Computed values

compound & symmetry & theory & shortest distance from Se to its first shell of neighbours [Å] & longest distance from Se to its first shell of neighbours [Å] \\
\hline
Pb$_6$CdSnSe$_8$ & No. 10 & HSE & 2.916 & 3.176 \\
W$_2$Re$_3$S$_6$Se$_4$ & No. 8 & r²SCAN+D3(BJ) & 2.465 & 2.591 \\